DFT results

Formula	Symmetry	Functional	Remark	Electron effective mass m* [m_0]
BaPo	Fm-3m	PBEsol	-	0.34
Sn2SiGeS4Se4	P1	BEEF-vdW	-	0.55
ScSbS3	P21/m	LDA	-	0.79
BiSbGa2O6	Cm	PBEsol	-	0.40
CaPbGeO4	Fdd2	r2SCAN	doubtful	1.42
HfTiS4	C2/m	r²SCAN+D3(BJ)	doubtful	0.58
Y3Sc2InN6	Pmm2	EV93	doubtful	0.27
Mg2Mn2TeSe3	Fmm2	PBEsol	not the ground state	1.60
TiIrZnGa	F-43m	r2SCAN	-	1.62
Cd3HgMg2O6	P1	MS0	-	0.19
ZnCd2Te3	Cmc21	HSE06	-	0.11
YAgTe2	P-3m1	PBEsol	doubtful: the gap is so narrow that the bands may be inverted	0.33
ZnCdSiF8	Cm	r2SCAN	-	0.49
Zn3Cd3SeSTe4	Cm	PBEsol	-	0.07
SrSn5Te6	C2/m	HSE06	-	0.14
Sn3TeO4Br2	Amm2	r2SCAN	-	0.33